Relaxed structures from a DFT study of Al(CH3CH(CH2)CH3)3 adsorbed on Al-terminated RuAl(100) precovered with 1.9 CH3CH(CH2)CH3 per nm²

They can include metastable forms and reference structures, such as a clean host or a free molecule. Learned potentials proposed many of the starting structures, and made any amorphous part.

A slab (Al72C12H27Ru54), relaxed in rev-vdW-DF2 with the first 72 atoms held:
165
Lattice="12.6974 0 0 0 12.6974 0 0 0 27.5" pbc="T T F"
Al 0 0 6
Al 4.233 0 6
Al 8.465 0 6
Al 2.116 2.116 6
Al 6.349 2.116 6
Al 10.581 2.116 6
Al 0 4.233 6
Al 4.233 4.233 6
Al 8.465 4.233 6
Al 2.116 6.349 6
Al 6.349 6.349 6
Al 10.581 6.349 6
Al 0 8.465 6
Al 4.233 8.465 6
Al 8.465 8.465 6
Al 2.116 10.581 6
Al 6.349 10.581 6
Al 10.581 10.581 6
Ru 2.116 0 7.496
Ru 6.349 0 7.496
Ru 10.581 0 7.496
Ru 0 2.116 7.496
Ru 4.233 2.116 7.496
Ru 8.465 2.116 7.496
Ru 2.116 4.233 7.496
Ru 6.349 4.233 7.496
Ru 10.581 4.233 7.496
Ru 0 6.349 7.496
Ru 4.233 6.349 7.496
Ru 8.465 6.349 7.496
Ru 2.116 8.465 7.496
Ru 6.349 8.465 7.496
Ru 10.581 8.465 7.496
Ru 0 10.581 7.496
Ru 4.233 10.581 7.496
Ru 8.465 10.581 7.496
Al 0 0 8.993
Al 4.233 0 8.993
Al 8.465 0 8.993
Al 2.116 2.116 8.993
Al 6.349 2.116 8.993
Al 10.581 2.116 8.993
Al 0 4.233 8.993
Al 4.233 4.233 8.993
Al 8.465 4.233 8.993
Al 2.116 6.349 8.993
Al 6.349 6.349 8.993
Al 10.581 6.349 8.993
Al 0 8.465 8.993
Al 4.233 8.465 8.993
Al 8.465 8.465 8.993
Al 2.116 10.581 8.993
Al 6.349 10.581 8.993
Al 10.581 10.581 8.993
Ru 2.116 0 10.489
Ru 6.349 0 10.489
Ru 10.581 0 10.489
Ru 0 2.116 10.489
Ru 4.233 2.116 10.489
Ru 8.465 2.116 10.489
Ru 2.116 4.233 10.489
Ru 6.349 4.233 10.489
Ru 10.581 4.233 10.489
Ru 0 6.349 10.489
Ru 4.233 6.349 10.489
Ru 8.465 6.349 10.489
Ru 2.116 8.465 10.489
Ru 6.349 8.465 10.489
Ru 10.581 8.465 10.489
Ru 0 10.581 10.489
Ru 4.233 10.581 10.489
Ru 8.465 10.581 10.489
Al 4.237 0 11.956
Al 8.464 -0.001 11.988
Al 12.694 0 11.955
Al 2.116 2.116 11.953
Al 6.354 2.116 11.956
Al 10.576 2.117 11.956
Al 4.237 4.232 11.956
Al 8.464 4.232 11.988
Al 12.694 4.233 11.955
Al 2.116 6.349 11.953
Al 6.354 6.348 11.956
Al 10.576 6.349 11.956
Al 4.237 8.465 11.956
Al 8.464 8.464 11.988
Al 12.694 8.465 11.955
Al 2.116 10.581 11.953
Al 6.354 10.581 11.956
Al 10.576 10.582 11.956
Ru 2.118 0 13.544
Ru 6.377 0 13.522
Ru 10.553 0 13.519
Ru 0.001 2.117 13.518
Ru 4.228 2.116 13.516
Ru 8.464 2.115 13.539
Ru 2.118 4.233 13.544
Ru 6.378 4.233 13.523
Ru 10.552 4.233 13.52
Ru 0.001 6.35 13.518
Ru 4.228 6.348 13.516
Ru 8.464 6.347 13.538
Ru 2.118 8.465 13.544
Ru 6.378 8.465 13.523
Ru 10.552 8.465 13.519
Ru 0.001 10.582 13.518
Ru 4.228 10.581 13.516
Ru 8.464 10.58 13.538
Al 4.265 0 14.763
Al 12.669 0.002 14.756
Al 2.113 2.117 14.78
Al 6.357 2.118 14.758
Al 10.569 2.115 14.763
Al 4.265 4.232 14.762
Al 12.669 4.234 14.756
Al 2.113 6.349 14.78
Al 10.57 6.348 14.762
Al 6.357 6.351 14.758
Al 4.265 8.465 14.762
Al 12.669 8.467 14.756
Al 2.113 10.582 14.78
Al 6.357 10.583 14.758
Al 10.569 10.58 14.762
Al 8.475 4.229 15.078
Al 8.475 8.461 15.076
Al 8.475 12.694 15.076
C 8.33 0.088 17.095
H 11.088 3.885 17.091
C 8.333 4.326 17.098
H 11.092 8.132 17.091
C 8.333 8.553 17.096
H 11.088 12.363 17.094
H 7.367 0.618 17.261
H 7.375 4.862 17.265
H 7.371 9.082 17.262
H 9.66 1.753 17.384
H 9.675 5.981 17.388
H 9.663 10.218 17.384
H 8.158 3.316 17.514
H 8.166 7.541 17.511
H 8.162 11.774 17.51
C 9.409 0.809 17.919
C 9.418 5.038 17.922
C 9.413 9.274 17.918
C 10.714 0.022 18.069
C 10.718 4.243 18.068
C 10.718 8.488 18.067
H 11.501 0.647 18.524
H 11.51 4.861 18.523
H 11.505 9.113 18.522
H 10.572 3.362 18.711
H 10.578 7.607 18.711
H 10.572 11.839 18.714
H 8.005 1.84 19.248
H 8.008 10.302 19.248
C 8.89 1.189 19.313
C 8.905 5.419 19.318
H 8.024 6.076 19.257
C 8.895 9.654 19.313
H 8.596 0.278 19.859
H 9.653 1.709 19.916
H 8.606 4.508 19.863
H 9.673 5.932 19.919
H 8.605 8.742 19.86
H 9.658 10.176 19.913

A slab (Al72C12H27Ru54), relaxed in rev-vdW-DF2 with the first 72 atoms held:
165
Lattice="12.6974 0 0 0 12.6974 0 0 0 27.5" pbc="T T F"
Al 0 0 6
Al 4.233 0 6
Al 8.465 0 6
Al 2.116 2.116 6
Al 6.349 2.116 6
Al 10.581 2.116 6
Al 0 4.233 6
Al 4.233 4.233 6
Al 8.465 4.233 6
Al 2.116 6.349 6
Al 6.349 6.349 6
Al 10.581 6.349 6
Al 0 8.465 6
Al 4.233 8.465 6
Al 8.465 8.465 6
Al 2.116 10.581 6
Al 6.349 10.581 6
Al 10.581 10.581 6
Ru 2.116 0 7.496
Ru 6.349 0 7.496
Ru 10.581 0 7.496
Ru 0 2.116 7.496
Ru 4.233 2.116 7.496
Ru 8.465 2.116 7.496
Ru 2.116 4.233 7.496
Ru 6.349 4.233 7.496
Ru 10.581 4.233 7.496
Ru 0 6.349 7.496
Ru 4.233 6.349 7.496
Ru 8.465 6.349 7.496
Ru 2.116 8.465 7.496
Ru 6.349 8.465 7.496
Ru 10.581 8.465 7.496
Ru 0 10.581 7.496
Ru 4.233 10.581 7.496
Ru 8.465 10.581 7.496
Al 0 0 8.993
Al 4.233 0 8.993
Al 8.465 0 8.993
Al 2.116 2.116 8.993
Al 6.349 2.116 8.993
Al 10.581 2.116 8.993
Al 0 4.233 8.993
Al 4.233 4.233 8.993
Al 8.465 4.233 8.993
Al 2.116 6.349 8.993
Al 6.349 6.349 8.993
Al 10.581 6.349 8.993
Al 0 8.465 8.993
Al 4.233 8.465 8.993
Al 8.465 8.465 8.993
Al 2.116 10.581 8.993
Al 6.349 10.581 8.993
Al 10.581 10.581 8.993
Ru 2.116 0 10.489
Ru 6.349 0 10.489
Ru 10.581 0 10.489
Ru 0 2.116 10.489
Ru 4.233 2.116 10.489
Ru 8.465 2.116 10.489
Ru 2.116 4.233 10.489
Ru 6.349 4.233 10.489
Ru 10.581 4.233 10.489
Ru 0 6.349 10.489
Ru 4.233 6.349 10.489
Ru 8.465 6.349 10.489
Ru 2.116 8.465 10.489
Ru 6.349 8.465 10.489
Ru 10.581 8.465 10.489
Ru 0 10.581 10.489
Ru 4.233 10.581 10.489
Ru 8.465 10.581 10.489
Al 2.111 10.581 11.95
Al -0.001 0.007 11.958
Al 4.237 0.002 11.952
Al 8.46 0.002 11.954
Al 2.12 2.118 11.958
Al 6.35 2.123 11.983
Al 10.577 2.116 11.961
Al 0.001 4.233 11.972
Al 4.232 4.232 11.963
Al 8.466 4.231 11.963
Al 2.12 6.348 11.96
Al 6.348 6.341 11.981
Al 10.58 6.349 11.958
Al -0.001 8.457 11.96
Al 4.236 8.462 11.953
Al 8.462 8.464 11.955
Al 6.35 10.581 11.963
Al 10.584 10.582 11.952
Ru 6.347 0.022 13.54
Ru 10.581 0.001 13.517
Ru -0.001 2.144 13.542
Ru 4.263 2.114 13.524
Ru 8.437 2.114 13.528
Ru 2.087 4.234 13.518
Ru 6.351 4.231 13.544
Ru 10.611 4.229 13.514
Ru 0.003 6.321 13.546
Ru 4.261 6.35 13.525
Ru 8.437 6.352 13.518
Ru 6.35 8.442 13.536
Ru 2.116 8.468 13.519
Ru 10.579 8.469 13.52
Ru 0 10.58 13.544
Ru 4.229 10.582 13.511
Ru 8.467 10.579 13.519
Ru 2.115 12.695 13.514
Al 10.556 6.341 14.746
Al 4.233 0.004 14.768
Al 8.46 0.002 14.764
Al 12.694 0.026 14.762
Al 2.142 2.123 14.751
Al 10.56 2.124 14.773
Al 4.215 4.233 14.752
Al 8.487 4.232 14.754
Al 2.14 6.343 14.762
Al 12.695 8.437 14.77
Al 4.239 8.463 14.762
Al 8.461 8.46 14.787
Al 2.12 10.584 14.774
Al 6.348 10.579 14.758
Al 10.575 10.585 14.777
Al 6.352 2.134 15.08
Al -0.001 4.226 15.078
Al 6.359 6.324 15.062
H 8.001 8.001 16.833
H 8.471 0.577 17.091
C 6.212 2.22 17.101
H 11.162 2.594 17.122
C 12.533 4.283 17.099
C 6.398 6.535 17.086
H 0.828 1.71 17.195
H 5.578 3.11 17.293
H 11.91 5.176 17.306
H 9.011 5.76 17.377
H 5.431 7.004 17.353
H 5.611 1.358 17.459
H 8.189 3.032 17.47
H 0.822 4.506 17.553
H 6.385 5.535 17.558
C 7.554 7.358 17.661
C 11.922 3.067 17.807
C 7.479 2.327 17.963
C 8.185 0.977 18.085
C 0.276 1.999 18.108
C 8.698 6.477 18.156
H 6.347 9.045 18.329
H 9.58 7.07 18.448
H 12.525 1.087 18.533
H 7.519 0.232 18.553
H 9.11 1.041 18.679
C 7.119 8.366 18.726
H 1.014 2.387 18.83
H 10.345 4.141 18.868
H 8.374 5.89 19.03
C 11.166 3.443 19.085
H 7.966 8.977 19.08
H 6.701 3.869 19.3
C 7.183 2.881 19.363
H 10.741 2.557 19.586
H 6.688 7.839 19.592
H 11.85 3.937 19.794
H 6.493 2.208 19.898
H 8.098 2.984 19.967

A slab (Al72C12H27Ru54), relaxed in rev-vdW-DF2 with the first 72 atoms held:
165
Lattice="12.6974 0 0 0 12.6974 0 0 0 27.5" pbc="T T F"
Al 0 0 6
Al 4.233 0 6
Al 8.465 0 6
Al 2.116 2.116 6
Al 6.349 2.116 6
Al 10.581 2.116 6
Al 0 4.233 6
Al 4.233 4.233 6
Al 8.465 4.233 6
Al 2.116 6.349 6
Al 6.349 6.349 6
Al 10.581 6.349 6
Al 0 8.465 6
Al 4.233 8.465 6
Al 8.465 8.465 6
Al 2.116 10.581 6
Al 6.349 10.581 6
Al 10.581 10.581 6
Ru 2.116 0 7.496
Ru 6.349 0 7.496
Ru 10.581 0 7.496
Ru 0 2.116 7.496
Ru 4.233 2.116 7.496
Ru 8.465 2.116 7.496
Ru 2.116 4.233 7.496
Ru 6.349 4.233 7.496
Ru 10.581 4.233 7.496
Ru 0 6.349 7.496
Ru 4.233 6.349 7.496
Ru 8.465 6.349 7.496
Ru 2.116 8.465 7.496
Ru 6.349 8.465 7.496
Ru 10.581 8.465 7.496
Ru 0 10.581 7.496
Ru 4.233 10.581 7.496
Ru 8.465 10.581 7.496
Al 0 0 8.993
Al 4.233 0 8.993
Al 8.465 0 8.993
Al 2.116 2.116 8.993
Al 6.349 2.116 8.993
Al 10.581 2.116 8.993
Al 0 4.233 8.993
Al 4.233 4.233 8.993
Al 8.465 4.233 8.993
Al 2.116 6.349 8.993
Al 6.349 6.349 8.993
Al 10.581 6.349 8.993
Al 0 8.465 8.993
Al 4.233 8.465 8.993
Al 8.465 8.465 8.993
Al 2.116 10.581 8.993
Al 6.349 10.581 8.993
Al 10.581 10.581 8.993
Ru 2.116 0 10.489
Ru 6.349 0 10.489
Ru 10.581 0 10.489
Ru 0 2.116 10.489
Ru 4.233 2.116 10.489
Ru 8.465 2.116 10.489
Ru 2.116 4.233 10.489
Ru 6.349 4.233 10.489
Ru 10.581 4.233 10.489
Ru 0 6.349 10.489
Ru 4.233 6.349 10.489
Ru 8.465 6.349 10.489
Ru 2.116 8.465 10.489
Ru 6.349 8.465 10.489
Ru 10.581 8.465 10.489
Ru 0 10.581 10.489
Ru 4.233 10.581 10.489
Ru 8.465 10.581 10.489
Al 4.234 4.23 11.948
Al 4.225 0.003 11.958
Al 2.114 2.111 11.956
Al 6.351 2.115 11.954
Al 10.582 2.116 11.954
Al 0.001 4.232 11.96
Al 8.462 4.24 11.958
Al 2.112 6.353 11.952
Al 6.352 6.352 11.955
Al 10.581 6.354 11.958
Al 4.233 8.464 11.96
Al 8.471 8.461 11.981
Al 12.69 8.471 11.991
Al 2.112 10.582 11.96
Al 6.35 10.579 11.953
Al 10.586 10.577 11.96
Al 0.005 12.691 11.981
Al 8.467 12.694 11.961
Ru 6.348 0.002 13.533
Ru 10.607 0.006 13.508
Ru -0.001 2.093 13.537
Ru 4.234 2.118 13.527
Ru 8.466 2.12 13.538
Ru 2.12 4.231 13.513
Ru 6.346 4.231 13.524
Ru 10.579 4.229 13.507
Ru 4.234 6.345 13.512
Ru 0.001 6.374 13.533
Ru 8.462 6.378 13.535
Ru 2.09 8.466 13.532
Ru 6.374 8.464 13.54
Ru 10.583 8.465 13.535
Ru 0.005 10.58 13.536
Ru 4.233 10.584 13.507
Ru 8.462 10.55 13.517
Ru 2.091 12.695 13.538
Al 12.695 4.234 14.748
Al 4.233 8.468 14.746
Al 10.581 10.585 14.747
Al 8.496 12.67 14.748
Al 2.109 2.112 14.767
Al 6.35 2.115 14.78
Al 10.587 2.113 14.788
Al 4.229 4.237 14.774
Al 8.469 4.26 14.765
Al 2.112 6.351 14.76
Al 6.348 6.353 14.773
Al 10.583 6.352 14.759
Al 2.111 10.576 14.783
Al 6.35 10.576 14.763
Al 4.211 12.693 14.767
Al 8.486 8.471 15.08
Al 12.681 8.483 15.076
Al 12.687 12.68 15.055
H 11.034 1.66 16.841
C 12.456 0.013 17.076
H 2.483 7.486 17.092
C 8.584 8.376 17.105
C 12.633 8.586 17.104
H 7.032 10.69 17.096
H 1.682 9.87 17.237
H 9.432 7.691 17.31
H 11.792 9.271 17.325
H 11.955 11.754 17.32
H 0.581 2.614 17.43
H 9.5 10.323 17.368
H 12.323 7.606 17.521
H 7.687 7.847 17.49
H 0.75 12.658 17.562
C 11.655 1.176 17.665
C 1.183 9.075 17.854
C 8.786 9.662 17.919
C 2.199 7.951 18.053
C 7.479 10.438 18.078
C 12.556 2.288 18.198
H 9.934 12.687 18.28
H 11.976 3.169 18.518
H 3.125 8.31 18.531
H 6.737 9.833 18.626
H 7.62 11.387 18.619
C 10.623 0.737 18.706
H 1.77 7.159 18.69
H 10.027 1.587 19.076
H 0.436 1.923 19.063
H 0.15 10.554 19.089
H 10.358 8.87 19.21
C 0.852 9.716 19.207
C 9.397 9.395 19.301
H 11.129 0.269 19.567
H 1.758 10.095 19.71
H 8.72 8.761 19.897
H 0.381 8.972 19.871
H 9.568 10.329 19.86

A slab (Al72C12H27Ru54), relaxed in rev-vdW-DF2 with the first 72 atoms held:
165
Lattice="12.6974 0 0 0 12.6974 0 0 0 27.5" pbc="T T F"
Al 0 0 6
Al 4.233 0 6
Al 8.465 0 6
Al 2.116 2.116 6
Al 6.349 2.116 6
Al 10.581 2.116 6
Al 0 4.233 6
Al 4.233 4.233 6
Al 8.465 4.233 6
Al 2.116 6.349 6
Al 6.349 6.349 6
Al 10.581 6.349 6
Al 0 8.465 6
Al 4.233 8.465 6
Al 8.465 8.465 6
Al 2.116 10.581 6
Al 6.349 10.581 6
Al 10.581 10.581 6
Ru 2.116 0 7.496
Ru 6.349 0 7.496
Ru 10.581 0 7.496
Ru 0 2.116 7.496
Ru 4.233 2.116 7.496
Ru 8.465 2.116 7.496
Ru 2.116 4.233 7.496
Ru 6.349 4.233 7.496
Ru 10.581 4.233 7.496
Ru 0 6.349 7.496
Ru 4.233 6.349 7.496
Ru 8.465 6.349 7.496
Ru 2.116 8.465 7.496
Ru 6.349 8.465 7.496
Ru 10.581 8.465 7.496
Ru 0 10.581 7.496
Ru 4.233 10.581 7.496
Ru 8.465 10.581 7.496
Al 0 0 8.993
Al 4.233 0 8.993
Al 8.465 0 8.993
Al 2.116 2.116 8.993
Al 6.349 2.116 8.993
Al 10.581 2.116 8.993
Al 0 4.233 8.993
Al 4.233 4.233 8.993
Al 8.465 4.233 8.993
Al 2.116 6.349 8.993
Al 6.349 6.349 8.993
Al 10.581 6.349 8.993
Al 0 8.465 8.993
Al 4.233 8.465 8.993
Al 8.465 8.465 8.993
Al 2.116 10.581 8.993
Al 6.349 10.581 8.993
Al 10.581 10.581 8.993
Ru 2.116 0 10.489
Ru 6.349 0 10.489
Ru 10.581 0 10.489
Ru 0 2.116 10.489
Ru 4.233 2.116 10.489
Ru 8.465 2.116 10.489
Ru 2.116 4.233 10.489
Ru 6.349 4.233 10.489
Ru 10.581 4.233 10.489
Ru 0 6.349 10.489
Ru 4.233 6.349 10.489
Ru 8.465 6.349 10.489
Ru 2.116 8.465 10.489
Ru 6.349 8.465 10.489
Ru 10.581 8.465 10.489
Ru 0 10.581 10.489
Ru 4.233 10.581 10.489
Ru 8.465 10.581 10.489
Al 0 0.001 11.958
Al 2.107 2.113 11.963
Al 6.355 2.112 11.96
Al 10.583 2.12 11.972
Al 4.231 4.231 11.951
Al 8.467 4.232 11.954
Al 12.696 4.229 11.958
Al 10.581 6.34 11.957
Al 2.115 6.355 11.957
Al 6.349 6.357 11.956
Al 0.002 8.467 11.955
Al 4.233 8.468 11.958
Al 8.463 8.469 11.955
Al 2.124 10.579 11.98
Al 6.343 10.579 11.981
Al 10.582 10.585 11.968
Al 4.232 12.693 11.956
Al 8.465 12.696 11.957
Ru 10.582 0.028 13.515
Ru 4.231 2.121 13.521
Ru 8.491 2.118 13.522
Ru 12.666 2.117 13.538
Ru 2.116 4.236 13.536
Ru 6.347 4.234 13.531
Ru 10.582 4.206 13.541
Ru 0 6.347 13.517
Ru 4.232 6.346 13.513
Ru 8.465 6.349 13.516
Ru 2.119 8.492 13.533
Ru 6.348 8.494 13.535
Ru 10.58 8.463 13.528
Ru 0.027 10.581 13.53
Ru 4.235 10.576 13.533
Ru 8.441 10.583 13.533
Ru 2.113 12.669 13.519
Ru 6.352 12.669 13.52
Al 2.092 2.09 14.75
Al 6.37 2.087 14.748
Al 10.583 10.609 14.749
Al 4.234 12.69 14.745
Al 8.467 0 14.775
Al 4.234 4.233 14.777
Al 8.467 4.229 14.765
Al 12.693 4.228 14.779
Al 10.579 6.328 14.766
Al 2.118 6.376 14.765
Al 6.348 6.374 14.761
Al 0.002 8.47 14.763
Al 4.235 8.469 14.774
Al 8.461 8.473 14.766
Al 12.695 12.692 14.774
Al 10.567 2.104 15.069
Al 2.144 10.59 15.064
Al 6.336 10.589 15.076
H 8.867 0.468 16.829
C 10.515 1.883 17.093
H 7.941 8.534 17.109
C 1.985 10.527 17.085
C 6.243 10.739 17.098
H 0.545 12.156 17.119
H 2.869 0.443 17.192
H 1.397 9.608 17.288
H 5.346 11.364 17.287
H 11.462 1.378 17.362
H 7.913 2.731 17.373
H 5.464 8.747 17.455
H 2.979 10.339 17.535
H 7.098 11.348 17.457
H 10.56 2.878 17.574
C 9.329 1.094 17.66
C 1.326 11.713 17.8
C 6.148 9.47 17.958
C 2.332 0.127 18.103
C 7.51 8.79 18.098
C 8.205 2.004 18.151
H 10.46 12.053 18.326
H 7.309 1.429 18.437
H 1.842 1.017 18.531
H 8.23 9.462 18.595
C 9.725 0.071 18.725
H 7.452 7.853 18.674
H 3.087 12.469 18.824
H 12.513 10.548 18.863
H 8.541 2.579 19.03
C 0.592 11.299 19.079
H 8.852 12.201 19.088
H 4.563 10.192 19.276
C 5.568 9.749 19.35
H 10.188 0.58 19.587
H 0.112 12.158 19.575
H 1.304 10.847 19.789
H 6.21 10.461 19.895
H 5.491 8.829 19.954

A slab (Al73C24H54Ru54), relaxed in rev-vdW-DF2 with the first 72 atoms held:
205
Lattice="12.6974 0 0 0 12.6974 0 0 0 30" pbc="T T F"
Al 0 0 6
Al 4.233 0 6
Al 8.465 0 6
Al 2.116 2.116 6
Al 6.349 2.116 6
Al 10.581 2.116 6
Al 0 4.233 6
Al 4.233 4.233 6
Al 8.465 4.233 6
Al 2.116 6.349 6
Al 6.349 6.349 6
Al 10.581 6.349 6
Al 0 8.465 6
Al 4.233 8.465 6
Al 8.465 8.465 6
Al 2.116 10.581 6
Al 6.349 10.581 6
Al 10.581 10.581 6
Ru 2.116 0 7.496
Ru 6.349 0 7.496
Ru 10.581 0 7.496
Ru 0 2.116 7.496
Ru 4.233 2.116 7.496
Ru 8.465 2.116 7.496
Ru 2.116 4.233 7.496
Ru 6.349 4.233 7.496
Ru 10.581 4.233 7.496
Ru 0 6.349 7.496
Ru 4.233 6.349 7.496
Ru 8.465 6.349 7.496
Ru 2.116 8.465 7.496
Ru 6.349 8.465 7.496
Ru 10.581 8.465 7.496
Ru 0 10.581 7.496
Ru 4.233 10.581 7.496
Ru 8.465 10.581 7.496
Al 0 0 8.993
Al 4.233 0 8.993
Al 8.465 0 8.993
Al 2.116 2.116 8.993
Al 6.349 2.116 8.993
Al 10.581 2.116 8.993
Al 0 4.233 8.993
Al 4.233 4.233 8.993
Al 8.465 4.233 8.993
Al 2.116 6.349 8.993
Al 6.349 6.349 8.993
Al 10.581 6.349 8.993
Al 0 8.465 8.993
Al 4.233 8.465 8.993
Al 8.465 8.465 8.993
Al 2.116 10.581 8.993
Al 6.349 10.581 8.993
Al 10.581 10.581 8.993
Ru 2.116 0 10.489
Ru 6.349 0 10.489
Ru 10.581 0 10.489
Ru 0 2.116 10.489
Ru 4.233 2.116 10.489
Ru 8.465 2.116 10.489
Ru 2.116 4.233 10.489
Ru 6.349 4.233 10.489
Ru 10.581 4.233 10.489
Ru 0 6.349 10.489
Ru 4.233 6.349 10.489
Ru 8.465 6.349 10.489
Ru 2.116 8.465 10.489
Ru 6.349 8.465 10.489
Ru 10.581 8.465 10.489
Ru 0 10.581 10.489
Ru 4.233 10.581 10.489
Ru 8.465 10.581 10.489
Al 4.231 0.003 11.973
Al 2.118 2.112 11.955
Al 6.349 2.113 11.954
Al 10.581 2.118 11.952
Al 4.231 4.224 11.955
Al 8.467 4.239 11.959
Al 12.695 4.238 11.958
Al 2.115 6.352 11.953
Al 6.351 6.353 11.954
Al 10.581 6.351 11.959
Al 4.233 8.473 11.968
Al 8.473 8.463 11.982
Al 12.691 8.462 11.98
Al 2.117 10.582 11.959
Al 6.349 10.58 11.957
Al 10.58 10.578 11.956
Al 0.01 12.693 11.962
Al 8.455 12.692 11.964
Ru 2.145 -0.001 13.538
Ru 6.318 -0.001 13.529
Ru 10.58 0.003 13.514
Ru 0.003 2.116 13.529
Ru 4.231 2.092 13.531
Ru 8.465 2.122 13.534
Ru 2.116 4.23 13.518
Ru 6.351 4.233 13.511
Ru 10.575 4.229 13.526
Ru 4.23 6.346 13.52
Ru 0.003 6.373 13.527
Ru 8.464 6.372 13.533
Ru 2.092 8.467 13.532
Ru 6.376 8.463 13.53
Ru 10.586 8.467 13.533
Ru 8.467 10.549 13.531
Ru 0.001 10.553 13.518
Ru 4.229 10.613 13.524
Al 4.236 8.491 14.741
Al 2.121 2.113 14.77
Al 6.343 2.115 14.762
Al 10.584 2.114 14.772
Al 4.238 4.21 14.763
Al 8.454 4.262 14.79
Al 12.694 4.253 14.768
Al 2.113 6.35 14.764
Al 6.347 6.351 14.767
Al 10.586 6.358 14.754
Al 2.114 10.582 14.781
Al 6.348 10.579 14.758
Al 10.585 10.58 14.761
Al 0.019 12.669 14.752
Al 8.441 12.676 14.751
Al 4.224 0.011 15.088
Al 8.487 8.454 15.072
Al 12.69 8.466 15.066
H 8.292 3.524 16.991
H 2.202 1.815 17.068
H 8.748 5.261 17.145
C 8.6 8.287 17.093
C 12.672 8.618 17.089
H 1.486 10.182 17.102
C 4.397 12.619 17.107
H 2.647 7.928 17.164
H 6.707 10.287 17.161
H 9.539 7.723 17.272
H 11.716 9.132 17.316
H 4.792 11.601 17.301
H 5.228 0.601 17.396
H 7.783 7.617 17.432
H 9.2 10.33 17.443
H 12.57 7.613 17.54
H 8.874 1.46 17.551
H 11.495 1.755 17.636
H 6.416 5.238 17.612
C 8.4 4.37 17.708
H 6.11 2.774 17.799
H 11.478 5.599 17.794
C 1.119 9.365 17.785
H 2.39 12.186 17.787
H 9.062 12.413 17.844
H 11.576 12.685 17.818
C 2.706 1.59 18.032
C 8.603 9.548 17.967
C 3.229 0.156 18.076
C 2.318 8.459 18.073
C 7.184 10.085 18.14
H 3.523 2.321 18.151
H 1.033 4.53 18.237
C 8.978 0.695 18.341
C 7.034 4.677 18.348
C 11.483 0.932 18.381
H 3.178 9.031 18.462
H 6.55 9.338 18.648
C 6.272 3.399 18.694
H 7.147 11.022 18.717
H 1.957 1.779 18.816
H 2.05 7.695 18.823
H 8.046 0.699 18.928
Al 9.953 3.968 18.901
C 11.214 5.488 18.87
H 12.544 10.771 18.871
H 12.382 1.048 19.006
H 5.286 3.63 19.127
H 10.58 6.375 19.074
C 0.663 10.06 19.073
C 10.203 0.968 19.216
H 10.282 8.958 19.235
C 0.782 4.461 19.31
C 9.253 9.334 19.34
H 6.828 2.791 19.427
H 7.768 6.474 19.361
H 0.355 3.459 19.488
H 0.282 6.527 19.538
C 3.629 12.506 19.517
C 7.194 5.564 19.587
H 1.484 10.606 19.564
H 3.985 11.466 19.587
C 12.488 5.551 19.719
H 4.452 0.463 19.85
H 0.279 9.31 19.786
H 1.722 4.529 19.88
H 8.68 8.597 19.928
H 9.289 10.271 19.923
H 10.27 0.142 19.952
C 10.081 2.302 19.982
H 6.217 5.868 19.995
H 2.79 12.631 20.222
H 7.722 5.015 20.391
H 9.181 2.265 20.629
H 10.937 2.4 20.674
C 12.168 5.483 21.214
H 11.706 4.517 21.477
H 11.466 6.282 21.504
H 0.379 5.594 21.826
